Formula  Symmetry  System  Method  Remark  Result
K3SbSeS3  Cmc2_1, #36  -  r2SCAN  -  density ρ 2.86 g/cc; energy relative to competing phases 2 meV atom⁻¹; E_coh per atom 3.11 eV per atom
GaS2  P-1, #2  -  HSE06+D3  -  calculated bandgap 2.2 eV
strontium indium sulfide  Pnma, #62  -  HSE06  -  calculated lowest direct bandgap 2.53 eV
LiCaSb  Pnma  -  r2SCAN  -  E_f -1.1 eV per atom
V15RuP64  C2  -  r2SCAN  -  maximum local moment m_max 1.70 μB; magnetization 0.03 T
TmNiSb  F-43m  -  r2SCAN  4f moments left out  net magnetic moment μ 0.0 Bohr magnetons per atom
(103) NdCo2As2 surface  I4/mmm, #139  -  RPBE  -  DFT-RPBE adsorption energy E_ads of O 0.04 eV
Sn5Te6  C2/m  (131) surface  r2SCAN  -  work function φ 4.7 eV